Q: What does r2SCAN+rVV10 give for ZnSnO3(11-20) covered by NbB(001) (remark: this method failed a lab check: work of separation)?
A: The work of separation per unit area is 3.02 J m-2.

Q: What does r2SCAN+rVV10 give for AlO2H(100) covered by Si3Ge(210) [diamond structure (310)]?
A: The work of separation per unit area is 0.67 J m-2, the closest atomic contact across the interface is 1.74 Å and the interface dipole potential is 1.41 eV.

Task: estimate the r2SCAN+rVV10 result for I4/mcm W5Si3(101) on Cmc21 Si2N2O(110) (remark: this method failed a lab check: work of separation).
Answer: work of separation per unit area 2.83 J m-2

Task: estimate the r2SCAN+rVV10 result for RbHoO2(0001) covered by 4H SiC(10-10).
Answer: work of separation per unit area 0.45 J m-2, closest atomic contact across the interface 3.46 Å and interface dipole potential 3.48 eV

Q: What does r2SCAN+rVV10 give for Cu3AsS4(110) covered by ZnGa2O4(111)?
A: The work of separation per unit area is 1.35 J m-2, the closest atomic contact across the interface is 1.97 Å and the interface dipole potential is -0.80 eV.

Q: What does r2SCAN+rVV10 give for rhombohedral Ga2O3(0001) covered by GeS(100)?
A: The work of separation per unit area is 0.71 J m-2, the closest atomic contact across the interface is 1.95 Å and the interface dipole potential is -0.21 eV.

Task: estimate the r2SCAN+rVV10 result for OsAl2(001) covered by Ba5Sb4(001).
Answer: work of separation per unit area 1.11 J m-2, closest atomic contact across the interface 2.70 Å and interface dipole potential -1.37 eV

Task: estimate the r2SCAN+rVV10 result for Cu(111) on IrSi(010) (MnP structure).
Answer: interface separation energy 3.41 J m-2, interfacial work of adhesion (bounded above by 2γ of the metal) 3.41 J m-2 and equilibrium interfacial distance d0 1.92 Å

Q: What does r2SCAN+rVV10 give for CsH(100) covered by Ni3Sn4(001) (remark: this method failed a lab check: work of separation)?
A: The work of separation per unit area is 0.74 J m-2.

Q: What does r2SCAN+rVV10 give for Nb5Se4(100) covered by NdMg2(110)?
A: The work of separation per unit area is 1.38 J m-2, the closest atomic contact across the interface is 2.61 Å and the contact potential difference is -0.44 eV.

Q: What does r2SCAN+rVV10 give for CdO(100) covered by MgTe2(100)?
A: The work of separation per unit area is 0.63 J m-2, the closest atomic contact across the interface is 1.97 Å and the interface dipole potential is 1.03 eV.

Q: What does r2SCAN+rVV10 give for V3B2(100) covered by MoN(10-10)?
A: The work of separation per unit area is 5.62 J m-2, the closest atomic contact across the interface is 1.55 Å and the contact potential difference is 0.66 eV.

Task: estimate the r2SCAN+rVV10 result for P63/mmc MoTe2(0001) on R3m CsGeI3(11-20).
Answer: work of separation per unit area 0.15 J m-2, closest atomic contact across the interface 3.75 Å and interface dipole potential 0.07 eV

Q: What does r2SCAN+rVV10 give for Ru(0001)/BiOCl(001) (matlockite structure) (remark: this method failed a lab check: a work of adhesion's change between two substrates)?
A: The interface separation energy is 0.63 J m-2, the interfacial work of adhesion (bounded above by 2γ of the metal) is 0.63 J m-2 and the contact angle θ is 144 °.

Q: What does r2SCAN+rVV10 give for ThCu2P2(0001) covered by YF3(101)?
A: The work of separation per unit area is 0.56 J m-2, the closest atomic contact across the interface is 2.07 Å and the interface dipole potential is -0.29 eV.

Q: What does r2SCAN+rVV10 give for Cu3Al(100) covered by LaZn(111)?
A: The work of separation per unit area is 2.48 J m-2, the closest atomic contact across the interface is 2.42 Å and the contact potential difference is -1.33 eV.